Calculations on D023 HfAl3 with r2SCAN yield a density ρ of 6.39 g/cm3, a signed distance to the hull of all other phases (positive above) of -55 meV/atom, a cohesion energy of 4.72 eV/atom and a DOS at the Fermi level of 0.27 per eV per atom. In experiments on it, the density is 6.31 g/cm³ (X-ray).